Computed values

Calculations on Al3 As4 Ga5 P4 (P-1) with PET-OMat-S (machine-learned potential) (remark: doubtful: the cell and its end members may not have kept one structure) yield a formation energy referenced to the C2/m phases of Al<sub>2</sub>PAs and Ga<sub>2</sub>PAs of 7.833 meV per atom.